At the r2SCAN with HSE06 band edges level, Eu replacing Li (Eu_Li) in lithium hexafluorohafnate (space group P-31m, trigonal) (in the growth environment that most promotes this defect) shows a defect formation energy at mid-gap of -0.37 eV.
According to r2SCAN with HSE06 band edges, Al replacing Mg (Al_Mg) in Bi6MgO16S2 (space group C2, monoclinic) (in the growth environment that most promotes this defect) has a defect formation energy at mid-gap of 0.03 eV.
According to r2SCAN+rVV10 with HSE06 band edges, F replacing S (F_S) in Cd4SeS3 (space group R3m, rhombohedral) (3a site (0, 0, 0.56), most favorable growth conditions for the defect) has a defect formation energy at mid-gap of 0.64 eV.
At the r2SCAN with HSE06 band edges level, Fe replacing vanadium (Fe_V) in β-silver vanadium trioxide (space group Cm, monoclinic) (2a position, fractional coordinates 0.42, 0, 0.64, equilibrated with the crystal's decomposition phases) (remark: further charges may be stable) shows a defect formation energy at mid-gap of 1.59 eV.
At the r2SCAN with HSE06 band edges level, Sc replacing Mg (Sc_Mg) in T2-Al2MgC2 (space group P-3m1, trigonal) (in the growth environment that most promotes this defect) (remark: further charges may be stable) shows a defect formation energy at mid-gap of 0.59 eV.
At the r2SCAN+rVV10 with HSE06 band edges level, K replacing Ba (K_Ba) in Ba2Li2SbAs (space group P-6m2, hexagonal) (in the growth environment that most promotes this defect) shows a defect formation energy at mid-gap of -0.01 eV.
According to r2SCAN with HSE06 band edges, Zr on La's site in LaCuOS (space group P4/nmm) (in the growth that favours it most) has a defect formation energy at mid-gap of 1.44 eV.
According to r2SCAN with HSE06 band edges, P replacing As (P_As) in MgAs2 (space group I4_122, tetragonal) (in the growth environment that most promotes this defect) has a defect formation energy at mid-gap of 0.12 eV.
At the r2SCAN with HSE06 band edges level, Al replacing Mg (Al_Mg) in MgCaSe2 (space group R-3m, rhombohedral) (in the growth environment that most promotes this defect) shows a defect formation energy at mid-gap of 0.64 eV.
At the r2SCAN with HSE06 band edges level, an interstitial H atom (H_i) in FeSi4As4 (space group P1, triclinic) (in the growth environment that most promotes this defect) shows a defect formation energy at mid-gap of 0.95 eV.
At the r2SCAN with HSE06 band edges level, a P-on-Sn antisite defect (P_Sn) in chalcopyrite SnBeP2 (in the growth environment that most promotes this defect) shows a defect formation energy at mid-gap of 1.17 eV.
According to r2SCAN+rVV10 with HSE06 band edges, N replacing S (N_S) in cinnabar (mercury(II) sulfide) (space group P3_221, trigonal) (in the growth environment that most promotes this defect) has a defect formation energy at mid-gap of 3.95 eV.
According to r2SCAN with HSE06 band edges, Mg replacing Ga (Mg_Ga) in chalcopyrite Ga2AsP (in the growth environment that most promotes this defect) has a defect formation energy at mid-gap of 0.26 eV.
At the r2SCAN with HSE06 band edges level, interstitial H in La2O2Se (space group P-3m1) (in the growth that favours it most) shows a defect formation energy at mid-gap of 1.21 eV.
At the r2SCAN with HSE06 band edges level, F replacing S (F_S) in CdCu2GeTe2S2 (space group C2, monoclinic) (in the growth environment that most promotes this defect) shows a defect formation energy at mid-gap of 1.21 eV.
According to r2SCAN+rVV10 with HSE06 band edges, Br replacing Se (Br_Se) in DyPSe3S (space group P-1, triclinic) (2i site, fractional coordinates 0.43, 0.26, 0.38, growth regime where this defect forms most readily) has a defect formation energy at mid-gap of 1.11 eV.
According to r2SCAN with HSE06 band edges, O on As's site in SrCuAs (space group P63/mmc) (in the growth that favours it most) has a defect formation energy at mid-gap of 3.40 eV.
At the r2SCAN with HSE06 band edges level, a P-on-Ge antisite defect (P_Ge) in chalcopyrite magnesium germanium diphosphide (in the growth environment that most promotes this defect) shows a defect formation energy at mid-gap of 0.95 eV.
At the r2SCAN with HSE06 band edges level, an In self-interstitial (In_i) in spinel magnesium thioindate (in the growth environment that most promotes this defect) (remark: further charges may be stable) shows a defect formation energy at mid-gap of 1.14 eV.
According to r2SCAN with HSE06 band edges, Mg replacing Al (Mg_Al) in aluminium nitride (space group F-43m, cubic) (in the growth environment that most promotes this defect) (remark: further charges may be stable) has a defect formation energy at mid-gap of 1.31 eV.
At the r2SCAN with HSE06 band edges level, Li on Ca's site in CaSc2TiO6 (space group R3) (in the growth that favours it most) shows a defect formation energy at mid-gap of -0.37 eV.
At the r2SCAN with HSE06 band edges level, the In vacancy (V_In) in GaInBa2O5 (space group Imma, orthorhombic) (in the growth environment that most promotes this defect) shows a defect formation energy at mid-gap of 2.59 eV.
According to r2SCAN with HSE06 band edges, Al replacing Hf (Al_Hf) in trihafnium tetranitride (space group C2/m, monoclinic) (4i site, fractional coordinates 0.23, 0, 0.73, growth regime where this defect forms most readily) has a defect formation energy at mid-gap of 2.94 eV.
According to r2SCAN with HSE06 band edges, P replacing Si (P_Si) in BaSi2O2N2 (space group Pbcn, orthorhombic) (in the growth environment that most promotes this defect) has a defect formation energy at mid-gap of -0.23 eV.